We ran DD-PBE0 on HSE06 geometries on a Pt(Mg) center in MgO (magnesia) (charge -1, spin 1/2, about D4h symmetry, nucleus: Mg with 6 O at 2.09 to 2.13 Å, 2.95 Å from the atom with the most spin, mean of 4 alike) (remark: the isotropic part lacks core polarization) and found that its isotropic ²⁵Mg hyperfine coupling a is 0.63 MHz and its axial ²⁵Mg hyperfine coupling b (A∥ = a + 2b) is -0.13 MHz.
We ran HSE06 on C on O's site next to interstitial H in bixbyite In2O3 [Ia-3] (net spin 0 μB at charge +3 and 1 μB at charge +2, in a metastable form at charge +3) (remark: it has rearranged away from the named sites; one charge is never the lowest (negative U); the host also self-traps holes; such energies were too low in their lab check) and found that its vertical emission energy if radiative (hole capture at charge +2) is 0.15 eV.
We ran RPBE ΔSCF on r²SCAN+rVV10 geometries on a C atom (in CH3; bonded to 3 H, and to 3 Ru of the surface) of reacted SiMe3(NHSiMe3) (split into C5H16NSi2 (on Ru) and CH3 (on Ru)) on clean (0001) surface of ruthenium (coverage 0.99 per nm²) (remark: not checked against measurements; other products may be lower) and found that its core-level C 1s binding-energy shift (relative to C bonded to 3 H and Si in gaseous SiMe3(NHSiMe3), after adding the adsorbate-free surface's work function) is -0.10 eV.
When an O atom (bonded to 1 In and 3 Zn; 3.96 Å from the defect) at interstitial H (charge -1; as a hydroxyl; nearest metals Zn at 2.4 Å, In at 2.6 Å, Ga at 2.6 Å, Ga at 2.6 Å and Zn at 2.7 Å) in amorphous In-Ga-Zn-O (In:Ga:Zn = 1:3:6) is calculated with HSE06 on r²SCAN geometries (remark: such values missed their lab check; a learned potential made the glass; metals trap two of the electrons, and in HSE06 such forms are almost never as stable as charge +1), the quadrupole coupling C_Q of ¹⁷O is 2.98 MHz.
We ran harmonic transition-state theory on RPBE//rev-vdW-DF2 on the reaction Al(N(CH3)2)(dmap)* → Al(dmap)* + N(CH3)2* on Al-terminated Ni2Al3(10-11) (dmap: 1-dimethylamino-2-propoxide) and found that its log10 of the forward rate constant in s⁻¹ (200 °C) is 4.1, its log10 of the forward rate constant in s⁻¹ (300 °C) is 5.7, its log10 of the forward rate constant in s⁻¹ (400 °C) is 6.9 and its log10 of the backward rate constant in s⁻¹ (300 °C, per site at unit coverages) is 3.1.
When the aqueous equilibrium [Mn(C2H5O7P2)(H2O)4]⁻ ⇌ [Mn(C2H4O7P2)(H2O)4]²⁻ + H⁺ (ligand, in any protonation state: 1-hydroxyethane-1,1-diphosphonate) is calculated with PBE0-D3(BJ)/SMD//B3LYP-D4 with 12 explicit outer waters (remark: the same calculation in ωB97M-V/SMD missed its lab check; the method's mean absolute error on like measurements is 2.2 log units), the pKa at 25 °C is 3.7.
When an ordered monolayer of the carboxylic acid C7HF5O2 (R-COOH → RCOO* + H*, R = pentafluorophenyl, H* on a surface anion) on clean Cu2O(111) surface (3.23 molecules per nm², 2 per cell) is calculated with rev-vdW-DF2 (remark: this kind of calculation missed its lab check; such tilts were far too large; a non-stoichiometric surface may be more stable; includes a rearrangement of the surface), the mean tilt of the tails from the surface normal is 38.5 degrees.
When an O atom (neighbours Ga at 1.79 Å (which has 4 O), Zn at 1.94 Å (5 O), Ga at 1.97 Å (6 O)) in a-GaZnO (Ga:Zn = 5:1) (defect-free, quenched sample 3) is calculated with r²SCAN ΔSCF (remark: not checked against measurements; a learned potential made the glass), the core-level O 1s binding-energy shift (relative to its element's mean in the defect-free film) is -0.30 eV.
When Be migration by the vacancy mechanism in IrSi [Pnma] (on Si's site, paired with a vacancy of Si, axes b < a < c, rich limits set by the pure elements or spontaneous vacancies, ignoring other compounds) is calculated with r2SCAN (remark: this method missed its lab check; diffusion in real samples may be far faster), the activation energy of diffusion with equilibrium vacancies (Ir-rich) is 2.77 eV and the activation energy of diffusion with equilibrium vacancies (Si-rich) is 4.24 eV.
We ran HSE06 on a-Al2O3/a-SiO2 interface with a nearby oxygen vacancy (0.5 Å into the amorphous SiO2 from interface 1, total charge 0, reaction: the O vacancy + H2 → 2 H on its cations) (remark: one path at one site in one model; not checked against measurements) and found that its energy of the initial state relative to the neutral site alone and H2 in the gas is 0.02 eV, its energy of the transition state relative to the neutral site alone and H2 in the gas is 2.46 eV and its energy of the final state relative to the neutral site alone and H2 in the gas is -0.29 eV.
When a Si(Pb) center in antiferroelectric lead zirconium oxide (on the 4g site with 4 O neighbours at a mean 2.50 Å) is calculated with DD-RSH-CAM (remark: this charge state isn't settled), the distance from the Si atom to its nearest neighbour, O (charge +2) is 1.64 Å, the displacement of the Si atom from the lattice site (charge +2) is 0.72 Å, the distance from the Si atom to its nearest neighbour, O (charge 0) is 1.75 Å, the displacement of the Si atom from the lattice site (charge 0) is 0.60 Å, the distance from the Si atom to its nearest neighbour, O (charge -2) is 1.74 Å and the displacement of the Si atom from the lattice site (charge -2) is 0.62 Å.
We ran BEEF-vdW on rev-vdW-DF2 geometries on an ordered monolayer of the amine C10H6F17N (R-NH2 → RNH2*, R = 1H,1H,2H,2H-perfluorodecyl) on bare CoSi2(111), ending in a Si-Co-Si trilayer (2.73 molecules per nm², 1 per cell) (remark: not checked against measurements) and found that its reaction energy per molecule (from the uncoated surface and the gas, negative if favourable) is -1.49 eV and its work function of the uncoated surface is 5.36 eV.
When a Ni(Mg) center in magnesium aluminum oxide spinel [#227] is calculated with HSE06 (remark: this charge state isn't settled), the distance from the Ni atom to its nearest neighbour, O (charge +1) is 1.85 Å, the displacement of the Ni atom from the lattice site (charge +1) is 0.00 Å, the distance from the Ni atom to its nearest neighbour, O (charge 0) is 1.95 Å, the displacement of the Ni atom from the lattice site (charge 0) is 0.03 Å, the distance from the Ni atom to its nearest neighbour, O (charge -1) is 1.97 Å and the displacement of the Ni atom from the lattice site (charge -1) is 0.14 Å.
We ran r²SCAN on HSE06 geometries on a Ru(Ga) center in GaP (gallium(III) phosphide) (charge -1, spin 1, about C3v symmetry, nucleus: P with 1 Ru at 2.30 Å and 3 Ga at 2.33 to 2.37 Å, 2.3 Å from the atom with the most spin, mean of 3 alike) (remark: the ground state is unsure) and found that its net spin on the atom (in its Voronoi cell) is 0.126 electrons.
When the ligand transfer F* + SiHCl(CH3)2 → Cl* + SiHF(CH3)2, which hands Cl to a top Zr atom (originally bonded to 6 F) on ZrF4 in the amorphous phase (1.39 nm² cell) is calculated with transition-state theory on RPBE//r²SCAN+rVV10 (remark: r2SCAN+rVV10 missed its lab check on barriers; one site of one small amorphous model), the log10 of the rate of crossing the barrier in s⁻¹ (from the gas at 1 Torr, per free site, 150 °C) is -11.8, the log10 of the rate of crossing the barrier in s⁻¹ (from the gas at 1 Torr, per free site, 250 °C) is -9.5 and the log10 of the rate of crossing the barrier in s⁻¹ (from the gas at 1 Torr, per free site, 350 °C) is -7.9.
When OH⁻/N(CH3)4⁺ attack on the Si–O bond of Si(NH2)2(OH)–OSiH3 (SiON cluster model) in water (3 further explicit waters, etchant at 1 mol/L, its parts already together, associative path) is calculated with ωB97M-V/C-PCM//B3LYP-D4 (remark: this method missed its lab check; the change with temperature is unreliable), the log10 of the Eyring rate per bond in s⁻¹ (80 °C, 1 mol/L of preassociated etchant) is 5.2.